DFT results

crystal & space group & system & functional & remark & result \\
\hline
monoclinic ErNaO$_{2}$ & C2/c & Zr substitutional on Er (ZrEr), site 4e at 0 0.31 0.25, in the growth that favours it most & r2SCAN with HSE06 band edges & further charges may be stable & formation energy (charge +1, Fermi level at VBM) -3.86 eV; formation energy (charge -1, Fermi level at VBM) 7.08 eV; formation energy (charge -2, Fermi level at VBM) 13.14 eV \\
beta-trisilicon tetranitride & - & Ge–C complex (GeSi–CN) & HSE06 & shallow levels aren't counted & most positive stable charge state 1 e \\
tetragonal CuSrF$_{4}$ & I4/mcm & - & r²SCAN & - & Cu–F nearest-neighbor distance 1.89 Å; Sr–F nearest-neighbor distance 2.49 Å \\
orthorhombic Pd$_{7}$Se$_{4}$ & P2$_{1}$2$_{1}$2 & neutral Pd vacancy defect (VPd), site 2a at 0 0 0.18, Pd-rich & r²SCAN & - & E$_{f}$ (unrelaxed) 0.53 eV; change in total magnetic moment 0.0 μ_B \\
Ni3Sn4 & C2/m & neutral Sn vacancy, site 4i at 0.17 0 0.81, Sn-rich & r²SCAN & - & E$_{f}$ (unrelaxed) 2.16 eV; change in total magnetic moment 0.0 μ_B \\
cubic AlMn$_{3}$C (100) & Pm$\bar{3}$m & MnAl-terminated, with Mn$_{2}$C beneath and, on the other side, Mn$_{2}$C-terminated, with MnAl beneath & r²SCAN & - & mean E$_{surf}$ 1.71 J/m²; mean tensile surface stress τ (in-plane average) 1.0 N/m \\
rhombohedral silicon oxide phosphate (Si$_{5}$O(PO$_{4}$)$_{6}$) & R$\bar{3}$ & - & r²SCAN & - & E$_{hull}$ 0.0 meV per atom; cohesive energy of the solid 5.79 eV atom⁻¹; density 2.79 g/cm³ \\
TlCdBr3 & Pnma & (101) surface, ending in Br over Tl & r2SCAN+rVV10 & - & surface formation energy 0.24 J/m² \\